DFT results

HSE03 predicts that a 2D form of 1T-tin diselenide (thickness of 2 layers) has an ionization potential of 6.34 eV.
DFT (PBEsol) gives the (1 0 0) FeB-type titanium monosilicide surface [Pnma, orthorhombic] (d_slab = 13.1 Å) (remark: doubtful: it includes the strain energy of another functional's geometry) a surface energy of 2.55 J/m².
DFT (PBEsol) predicts that the (0 0 1) Mg2MnB6 surface [C2/m, monoclinic] (d_slab = 12.3 Å) has a density of states within about 0.2 eV of the Fermi level of 0.327 states/eV per atom, a spin polarisation near the Fermi level of 7.97 % and a largest spin moment on one atom of 2.243 μB.
DFT (PBE) predicts that the (1 1 0) PtSn4-type IrSn4 surface (d_slab = 11.3 Å) has a surface energy of 0.70 J/m².
DFT (PBEsol) predicts that indium replacing silicon (site 1 of 2) in TaSiC2 [P3m1, trigonal] (1 of 8 replaced) has a density of states within about 0.4 eV of the Fermi level of 0.206 states/eV per atom.
DFT (PBE) gives a neutral vacant zirconium site in ZrNbN2 [P-3m1, trigonal] (32-site supercell, all Δμ = 0 relative to the elemental phases) a formation energy of 2.91 eV.
r2SCAN+D3(BJ) gives ScInN2 [R-3m] an elastic constant C13 of 102.8 GPa, an elastic constant C33 of 385.8 GPa, an elastic constant C44 of 97.44 GPa, a Poisson's ratio (Hill average) of 0.252, a longitudinal speed of sound in a polycrystal of 7.476 km/s and a transverse speed of sound in a polycrystal of 4.303 km/s.
DFT (PBE) predicts that CoNiFe14N4 [I4/mmm] has a volume of 10.8 Å³ per atom.
PBE+D3(BJ) gives boron replacing carbon in LiC6 [P6/mmm, hexagonal] (dopant: B, 8.33%) a density of states within about 0.4 eV of the Fermi level of 0.110 states/eV per atom.
DFT (PBEsol) predicts that a neutral vacant phosphorus site (site 4 of 4) in Ga5P4As [Cm, monoclinic] (30-atom supercell) has a mean outward shift of the defect site's first shell of neighbours of -0.187 Å and a largest shift of a host atom of 0.534 Å.
DFT (PBEsol) predicts that the (11-20) TaNb3Mo2 surface [P-3m1, trigonal] (d_slab = 6.8 Å) has a work function of 4.69 eV.
PET-OMat-S (machine-learned potential) gives Al4AsSb3 [P-43m] a bulk modulus of 52 GPa.
Experiment gives TiO2 (phase not stated) an electron affinity of 4.1 eV (from conduction band minimum versus vacuum). DFT (PBE) gives the (1 0 0) face of titanium dioxide(B) (d_slab = 5.9 Å) an electron affinity of 4.59 eV.
DFT (PBEsol) gives RuCo2AgAl4 [R-3m, rhombohedral] a lattice constant a of 4.172 Å and a lattice constant c of 20.54 Å.
MACE-MPA-0 (machine-learned potential) gives the (1 0 0) W3Ge2Si4 surface [C2/m, monoclinic] (d_slab = 17.8 Å) a surface energy of 1.89 J/m².
DFT (LDA) gives a 2D form of Mo3S4Se2 [Cm, monoclinic] (thickness of 2 layers) a calculated smallest direct gap of 1.185 eV.